First-principles data

At the GGA-PBEsol level, the antipolar Pbca phase of Hf₀.₅Zr₀.₅O₂ with 6.25% of the cations replaced by Ga, another 6.25% by Sc and 3.12% of the O atoms removed for charge compensation (stress-free, one quasi-random Hf14Zr14Ga2Sc2O62 cell) (remark: not checked against measurements; a more distorted form of the stress-free polar phase is lower) shows an energy relative to the polar orthorhombic Pca2_1 phase of -8.6 meV per formula unit.

At the LAK on r²SCAN geometries level, a Ga atom (bonded to 5 O; 2.84 Å from the defect) at an O vacancy (charge 0; the missing O was bonded to 3 Ga; nearest metals Ga at 1.6 Å, Ga at 1.7 Å, Ga at 2.4 Å, Ga at 2.8 Å and Ga at 3.2 Å) in a-In–Ga–Zn–O with cation ratio In:Ga:Zn = 1:4:1 (remark: such values missed their lab check; a learned potential made the glass) shows a ⁷¹Ga QCC (C_Q) of -16.2 MHz.

At the TASK level, a stack of amorphous Al2O3 on amorphous In3GaZn2O8 (interface 2) (remark: one small model of the interface; the same calculation in HSE06 missed its lab check) shows a height of the valence band edge of amorphous In₃GaZn₂O₈ above that of amorphous Al₂O₃ of 0.64 eV and a ΔEC = EC(a-Al₂O₃) − EC(a-In₃GaZn₂O₈) of 3.41 eV.

According to ωB97X-D3(BJ), gaseous MoCp(OH)⁺ (quartet, cation of: (cyclopentadienyl)(hydroxo)molybdenum) has a distance from the Mo centre to the nearest ligand C atom of 2.295 angstrom, a longest centre–ligand distance r_max(Mo–C) of 2.302 angstrom, a Mo–O interatomic distance of 1.829 angstrom and a Cnt–Mo–O angle (Cnt = cyclopentadienyl centroid) of 179 °.

According to PBEsol on HSE06 geometries, substitutional Ni on the Si site in 4H-carborundum (4H polytype, charge -2, spin 1, on the hexagonal site of Si, about C3v symmetry, nucleus: Si with 4 C at 1.83 to 1.91 Å, 3.06 Å from the atom with the most spin, mean of 6 alike) has an atomic spin population (Voronoi partitioning) of 0.018 electrons.

According to CCSD(T)//ωB97X-D3(BJ), the gas-phase ion-pair dissociation e⁻ + TaHCl₂ → TaCl₂⁺ + H⁻ + e⁻ (remark: not checked against measurements) has a thermochemical reaction threshold ΔE(0 K) of 10.15 eV.

At the ωB97M-V//ωB97X-D3(BJ) level, gaseous SiH(NiPr2) (name: (diisopropylamido)hydridosilicon) (remark: not checked against measurements) shows a vertical ionization potential of 8.22 eV and an IE_ad of 7.74 eV.

At the r²SCAN-D4//ωB97X-D3(BJ) level, the gas-phase dissociative ionization e⁻ + InMe2(nPr) → InMe(nPr) + CH3⁺ + 2 e⁻ (remark: not checked against measurements) shows a thermochemical reaction threshold ΔE(0 K) of 12.56 eV.

At the HSE level, substitutional B on the Si site adjacent to substitutional O on the N site in β-trisilicon tetranitride (P6₃/m) (charge -1, spin 1/2, on the N site with 3 Si at a mean 1.74 Å, about C1 symmetry, nucleus: Si with 4 N at 1.71 to 1.74 Å, 4.56 Å from the atom with the most spin) (remark: this charge is never the stable one) shows an atomic spin population (Voronoi partitioning) of 0.013 electrons, a s-projected spin magnetization within the atom's PAW sphere of 0.005 electrons, a l = 1 component of the spin population in the atom's PAW sphere of 0.006 electrons and an atomic d spin population ρd (PAW sphere) of 0.001 electrons.

At the HSE level, substitutional B on the Ga site adjacent to a N interstitial in alpha-gallium(III) nitride (charge +2, spin 1/2, about Cs symmetry, nucleus: B with 3 N at 1.45 to 1.47 Å, part of the defect, 1.45 Å from the atom with the most spin) (remark: in a test radical the isotropic part was over 25% off the all-electron value) shows an isotropic ¹¹B hyperfine coupling constant of -20.7 MHz and a dipolar hyperfine coupling T of ¹¹B (A∥ = a_iso + 2T) of 2.45 MHz.

At the HSE06 on r²SCAN geometries level, an In atom (bonded to 6 O at 2.08 to 2.37 Å) in amorphous In2O3 (defect-free, quenched sample 1) (remark: such values missed their lab check, which had only other elements; a learned potential made the glass) shows a C_Q(¹¹⁵In) of -203 MHz.

According to B2GP-PLYP-D3(BJ)//ωB97X-D3(BJ), the gas-phase ion-pair formation e⁻ + InEt2Cl → InEtCl⁻ + C2H5⁺ + e⁻ (remark: not checked against measurements) has a thermochemical reaction threshold ΔE(0 K) of 8.39 eV.

According to DFT-LDA, wurtzite GaN with 16.7% Zn and 16.7% Hf on the cation sublattice (stress-free, one quasi-random Ga32Zn8Hf8N48 cell, single domain) (remark: not checked against measurements) has a piezoelectric coefficient e33 of 1.73 C/m², a piezoelectric coefficient e31 of -0.54 C/m², a piezoelectric coefficient e15 of -0.29 C/m² and an e31,f of -1.31 C/m².

According to LAK ΔSCF on r²SCAN geometries, an In atom (with a share of the trapped electrons; neighbours O at 2.16, 2.16, 2.24 and 2.48 Å; nearest metal In at 2.73 Å; 2.77 Å from the defect) at interstitial H (charge -1; as a hydroxyl; nearest metals In at 2.7 Å, In at 2.8 Å, In at 2.9 Å, Ga at 2.9 Å and Ga at 2.9 Å) in a-In–Ga–Zn–O with cation ratio In:Ga:Zn = 2:1:1 (remark: not checked against measurements; a learned potential made the glass; metals trap two of the electrons, and in HSE06 such forms are almost never as stable as charge +1; includes a lasting rearrangement of the glass; without the cell's charged background, about 0.2 eV higher per unit of positive charge) has an In 3d core-level binding energy shift relative to the In average in the defect-free film of -0.02 eV.

At the PBEsol ΔSCF on r²SCAN+rVV10 geometries level, a surface N atom (bonded to 2 H and Si, and to Hf of the adsorbate; 0.1 Å below the adsorbate-free surface's top heavy atom) beside the adsorbed product of the step N-H* + Hf(NEtMe)4 → N-Hf(NEtMe)3* + HNEtMe on (2×1)-reconstructed Si(100) surface with one Si–NH₂ and one Si–H per dimer, all Si–NH₂ on the same side of the row (coverage 0.85 per nm²) (remark: its lab check passed, but had no case like this; the product may have lower forms) shows a N 1s binding energy (referenced to the vacuum level of the adsorbate-free surface, calibrated to one measured line) of 402.94 eV.

At the r²SCAN+rVV10//rev-vdW-DF2 level, AlHI₂(a) → AlI₂(a) + H(a) on NiAl(110)-Al/Ni (remark: this method puts whole depositions too far uphill) shows a ΔrE for separately adsorbed species of -0.15 eV.

According to ωB97X-D3(BJ), gaseous PtCl3⁺ (singlet, cation of: platinum trichloride) has a net atomic charge of platinum in the Hirshfeld scheme of 0.60 e and a Hirshfeld (stockholder) charge of each Cl atom of 0.14 e.

According to r²SCAN on r²SCAN+rVV10 geometries, an O atom (in C9H17HfN2O3; bonded to O and C) of the adsorbed product of the step O-Hf(C5H5)(NMe2)2* + O3 → O-Hf(C5H5)(NMe2)(NMeCH2-OOOH)* (earlier: HfCp(NMe2)3 binds at O-H and loses NMe2 as HNMe2) on OH-terminated m-HfO₂(-111) (terminal OH: 2.3 nm⁻², bridging OH: 2.3 nm⁻²) (coverage 0.76 per nm²) (remark: the product may have lower forms) has a net Bader charge of the oxygen atom in the ground state of -0.52 e.

At the r²SCAN+rVV10//rev-vdW-DF2 level, an adlayer of NH on Si-terminated NbSi2(10-12) (1.53 nm² cell) (remark: not checked against measurements; the surface itself rearranges) shows an E_form per adsorbate (mean, 2.0 nm⁻², reference states NH₃(g), H₂(g)) of -1.02 eV, an E_form per adsorbate (mean, 3.9 nm⁻², reference states NH₃(g), H₂(g)) of -0.90 eV, an E_form per adsorbate (mean, 5.9 nm⁻², reference states NH₃(g), H₂(g)) of -0.74 eV, an E_form per adsorbate (mean, 7.8 nm⁻², reference states NH₃(g), H₂(g)) of -0.68 eV, an E_form per adsorbate (mean, 9.8 nm⁻², reference states NH₃(g), H₂(g)) of -0.65 eV and an E_form per adsorbate (mean, 13.7 nm⁻², reference states NH₃(g), H₂(g)) of -0.56 eV.

According to r²SCAN+rVV10, HfCp(NMe2)3 adsorbed on bare bixbyite Y2O3(111) (coverage 0.52 per nm², intact) (remark: not checked against measurements) has an adsorption energy E_ads (negative = exothermic) of -2.87 eV.

According to PBEsol ΔSCF on r²SCAN+rVV10 geometries, a C atom (in CH3In; bonded to 3 H and In) of reacted InMe3 (split into CH3In (on N) and 2 × CH3 (on Al)) on bare AlN(10-10) (coverage 1.08 per nm²) (remark: its lab check passed, but had no case like this; other products may be lower) has a C 1s binding energy (referenced to the vacuum level of the adsorbate-free surface, calibrated to one measured line) of 289.57 eV.

At the scalar-relativistic ωB97M-V level, a pair of neutral Ta and Ir atoms in vacuum (lowest electronic state found, head-on collision, by centre-of-mass energy) (remark: not checked against measurements; lacks spin-orbit coupling, which matters here) shows a r_min at 1 eV of 1.722 angstrom, a r_min at 3 eV of 1.677 angstrom, a r_min at 10 eV of 1.572 angstrom, a r_min at 30 eV of 1.416 angstrom and a r_min at 100 eV of 1.198 angstrom.

According to transition-state theory on HSE06-D3(BJ)//r²SCAN+rVV10, the reaction Ru(tmm)(CO)3 → Ru(tmm)(CO)2* + CO (Ru(tmm)(CO)3 = tricarbonyl(trimethylenemethane)ruthenium) at a full inhibitor layer of 3-hexyne (bound by hexyne + H* → C6H11*; 3.0 per nm²) on hydroxylated m-ZrO₂(-111) with 4.5 × 10¹⁴ bridging OH/cm² (1.33 nm² cell, gas at 10 Pa) (remark: not checked against measurements; from a constrained structure, not a true saddle; with estimated vibrations) has an activation energy of the reaction from the adsorbed state, from the local Arrhenius slope at 250 °C of 4.35 eV, a decadic logarithm of the rate coefficient in s⁻¹ for reaction out of the adsorbed state at 250 °C of -29.0 and a base-10 logarithm of the reactive sticking coefficient, 250 °C of -43.5.

According to ωB97M-V//ωB97X-D3(BJ), gaseous GaH2(NHtBu) (name: (tert-butylamido)dihydridogallium) has a vertical ionization potential of 8.64 eV.

At the ωB97M-V//ωB97X-D3(BJ) level, gaseous NbF3 (name: niobium trifluoride) (remark: a ground state's spin is unsure) shows a Nb 4d character of the excess-electron orbital in the relaxed anion of 50 %, a Nb 5s character of the excess-electron orbital in the relaxed anion of 48 % and a root-mean-square (RMS) radius of the orbital occupied by the extra electron in the geometry-optimized anion of 2.0 angstrom.

According to r²SCAN + Boltzmann transport with a constant mean free path, Bi₉I₂ (P2₁/m) (r2SCAN structure, axes b < a < c) (remark: this method missed its lab check; without dispersion, so weakly bound layers or chains may lie too far apart; the mean Hall coefficient's sign depends on the scattering that is assumed; so anisotropic that a polycrystal's value can lie far from the mean) has a direction-averaged initial slope dρ_H/dB of the ordinary Hall resistivity at 295 K (negative if electron-like) of 8.57 ×10⁻¹⁰ m³/C.

At the LAK on r²SCAN geometries level, an O atom (bonded to 2 Ga and 1 Zn; to 2 Ga and 2 Zn without the defect; 3.35 Å from the defect) at an O vacancy (charge +2; the missing O was bonded to 1 In, 1 Ga and 2 Zn; nearest metals Zn at 1.9 Å, Ga at 2.4 Å, Zn at 2.5 Å, In at 2.6 Å and Ga at 3.4 Å) in amorphous InGaZnO₄ (a-InGaZnO₄) (remark: such values missed their lab check; a learned potential made the glass; includes a lasting rearrangement of the glass) shows a ¹⁷O quadrupole coupling constant (C_Q) of -4.81 MHz.

At the HISS level, a Si dangling bond (backed by three Si, a model of the Pb1 centre) with added F near the interface of structural model 3 of the Si(001)/SiO₂ interface (1.1 Å into the Si from interface 1) (remark: one site in one model; the site was built around H, so may be tight; a lower structure may be missing; not checked against measurements) shows a dissociation energy for release of a free F atom, defect charge q = 0 in both initial and final states of 5.45 eV, an Eb vs. free F atom (EF = EV of Si, positive if bound) of 5.23 eV, a F detachment energy to a free atom (electron chemical potential at Si midgap, positive if bound) of 5.45 eV and a binding energy relative to an isolated F atom with the Fermi level at the Si conduction band minimum (positive = bound) of 5.45 eV.

At the RPBE ΔSCF on r²SCAN+rVV10 geometries level, an S atom (bonded to C) of gaseous carbonyl sulfide (COS) (isolated molecule) shows a S 2p3/2 ionization potential (IP, relative to vacuum, aligned to one experimental line) of 170.58 eV and a ΔBE(S 2p3/2) vs. gas-phase H₂S (reference S bonded to 2 H) of 0.38 eV.

According to r²SCAN on r²SCAN+rVV10 geometries, one HCl molecule in organosilicate glass (SiCOH) with two methyl groups to three Si (modelled as Si27C18O45H54) (at one cell's bottleneck, centred 2.34 Å from the nearest atom of the undisturbed glass, closest contact H to H 1.97 Å) (remark: not checked against measurements; the glass is a bond-switching model; one of the path's saddles is unconfirmed, so the barrier may be too low; a lower path may be missing; the top is approximate, as no saddle converged) has an overall permeation barrier along the optimal minimum-energy path (MEP) through the glass, referenced to the isolated gas species of 0.12 eV and a diffusion energy barrier ΔE_diff (top of the easiest pathway through the glass, with the lowest-energy site as zero) of 0.33 eV.

At the r²SCAN+rVV10 level, the reaction F(g) → F(surface) on initially clean TiN(100) after adsorption of 5.6 F atoms per nm² (0.71 nm² cell) (remark: not checked against measurements) shows a mean energy of reaction for building up this coverage from zero of -5.40 eV.

At the r²SCAN level, interstitial H in anatase TiO2 (I41/amd) shows a nearest-neighbour H–O distance, charge state +1 of 0.98 angstrom.